Calculations on AgInSe₂ (silver indium selenide) (R3m) with DFT (PBEsol) yield a cell parameter a of 4.302 Å, a lattice constant c of 20.57 Å, a density ρ of 5.751 g/cm³ and an average nearest-neighbor distance of 2.576 Å. In the lab, AgInSe2 (chalcopyrite, I-42d) shows a density of 5.81 g/cm³ (X-ray).
With r2SCAN meta-GGA, we obtain for Sc2S (P63mc) a cell parameter a of 3.542 Å, a lattice constant c of 11.48 Å, a density ρ of 3.249 g/cm³, an average nearest-neighbor distance of 2.559 Å, a minimum first-shell distance around S of 2.558 Å and a largest S–ligand distance in the first coordination shell of 2.561 Å.
Calculations on Hg₃SnZnTe₅ (R3m) with PET-OMat-S (machine-learned potential) yield a lowest zone-center optical phonon frequency (negative if imaginary) of -42.51 1/cm.
With optPBE-vdW, we obtain for CoRhF₆ (R3̄) (remark: doubtful: it includes the strain energy of another functional's geometry) an E_form of -1.81 eV/atom.
Calculations on Co4PtNi (P-6m2) with MS-B86bl yield an atomic volume of 11.6 Å³/atom.
With EAM (force field), we obtain for Fe₆Pd₅Ni (Immm) an incompressibility of 164 GPa.
Calculations on Sr₃B₂O₆ (R3̄c) with DFT-LDA yield a calculated Eg^dir of 4.402 eV.
With PBEsol+D3, we obtain for ordered Mg₀.₅Cd₀.₅Se (P3m1) an atomic volume of 26.4 Å³/atom.
With DFT-LDA, we obtain for AgRu (P4/mmm) (remark: doubtful: it includes the strain energy of another functional's geometry) an E_form of 0.67 eV/atom.
With rSCAN, we obtain for C₆H₃I₂NSe₃ (P1̄) an orientationally averaged effective hole mass (harmonic average) of 2.045 m_e.
With HSE06 hybrid DFT, we obtain for Ti3Si (Fm-3m) a net magnetic moment μ of 0.47 μB per atom.
Calculations on CsUTiTe₅ (Pmma) (+0.8% (001) biaxial strain) with SevenNet-l3i5 (machine-learned potential) yield an atomic volume of 35.5 Å³/atom.
With HSE06 hybrid DFT, we obtain for Ba₂ZrTiO₆ (P4/mmm) a calculated Eg^dir of 3.403 eV.
Calculations on Sr₂FeNbO₆ (strontium iron niobate) (I4/m) with vdW-DF2 (remark: not the ground state) yield an atomic volume of 13.5 Å³/atom.
With MS-PBEl, we obtain for Hf₄Si₂AsS (P6̄m2) a spectral reflectance at 589 nm of 50.72 %, a 193 nm refractive index of 1.643 and an imaginary part of the refractive index at 193 nm of 2.472.
Calculations on HfSiO₄ (hafnium silicate) (Cmmm) (-2.4% (010) biaxial strain) with mBJ yield an orientationally averaged effective hole mass (harmonic average) of 1.998 m_e.
With optB88-vdW+U, we obtain for Mn₃MoO₆ (R3̄) a net magnetic moment μ of 1.50 μB per atom.
With MS-PBEl, we obtain for 1T-vanadium ditelluride (P3̄m1) (FM ordering) (remark: doubtful: it includes the strain energy of another functional's geometry) an E_form of -0.36 eV/atom.
Calculations on ordered Mg₀.₅Hg₀.₅S (C2/c) with SCAN+rVV10 yield a calculated Eg^dir of 2.386 eV.
Calculations on ScCsSe₂ (R3̄m) with PET-OMat-S (machine-learned potential) yield a c44 of 21.74 GPa, a Poisson's ratio (Voigt–Reuss–Hill average) of 0.257, a polycrystalline longitudinal sound velocity of 3.777 km s⁻¹, an aggregate shear-wave velocity VS of 2.161 km s⁻¹ and a θD from the mean sound velocity of 230.6 K.
With LAK, we obtain for Ag₂CoNiAl₄ (P4mm) (in the Ru₂CoNiAl₄ lattice) a mean density of states in a window of roughly ±0.2 eV centred on EF of 0.207 states/eV per atom, a spin polarization ratio near the Fermi energy of 6.57 % and a largest local spin magnetic moment μ_spin of 0.984 Bohr magnetons.
With DFT (PBEsol), we obtain for Ge₆SSeTe₄ (Cm) an average Ge-site bond length (first coordination sphere) of 2.790 Å.
Calculations on ordered Sn₀.₅Ge₀.₅Pb₂ (P3̄m1) (external pressure of 3 GPa) with r2SCAN meta-GGA yield a mean density of states in a window of roughly ±0.4 eV centred on EF of 0.227 states/eV per atom.
With r2SCAN meta-GGA, we obtain for W₂Mo₂CrC₅ (Amm2) (-3% (001) biaxial strain) a mean density of states in a window of roughly ±0.2 eV centred on EF of 0.186 states/eV per atom and a mean in-plane normal stress in the tension-positive convention of -28.37 GPa.